Formula; Space group; Functional; Remark; Result
CdMn3N; Pm-3m, cubic; MS2; not the ground state; formation energy from the elements -0.20 eV atom⁻¹
Ag3CaGa2; Cmmm, orthorhombic; optB88-vdW; -; formation energy from the elements -0.25 eV atom⁻¹
HfPtZn2; F-43m, cubic; DFT (PBEsol); -; "elastic stiffness constant C44 63.92 GPa; ν (Hill average) 0.426"
Re2As3P5; P1; GAM; -; bulk modulus B 137 GPa